First-principles data

| formula | space group | functional | result |
|---|---|---|---|
| TcSb | P213 | DFT (r2SCAN) | E_form 0.13 eV atom⁻¹ |
| orthorhombic Ni5Si | #65 | DFT (r2SCAN) | calculated density 8.51 g/cm3; E_hull (compound itself excluded from the hull) 28 meV/atom; cohesive energy 4.92 eV atom⁻¹; electronic density of states at the Fermi level N(EF) 0.82 per eV per atom |
| tetragonal Ni5La2P5 | #139 | DFT (r2SCAN) | calculated density 6.28 g/cm3; E_hull (compound itself excluded from the hull) 46 meV/atom; cohesive energy 4.94 eV atom⁻¹; electronic density of states at the Fermi level N(EF) 0.65 per eV per atom |
| MnRu2Ga3 | P-3m1 | DFT (r2SCAN) | volume per atom 13.6 Å^3/atom |
| Ca2Sc2O5 | P-3m1 | r2SCAN+rVV10 | theoretical band-gap energy 3.76 eV |
| tetragonal Fe6MoSb4 | #139 | DFT (r2SCAN) | bulk elastic modulus 78 GPa |
| Cu5Sn4 | Pmm2 | DFT (r2SCAN) | calculated density 8.26 g/cm3; E_hull (compound itself excluded from the hull) 56 meV/atom; cohesive energy 3.56 eV atom⁻¹; electronic density of states at the Fermi level N(EF) 0.34 per eV per atom |
| Zr2N | P4/mmm | DFT (r2SCAN) | E_form -1.29 eV atom⁻¹ |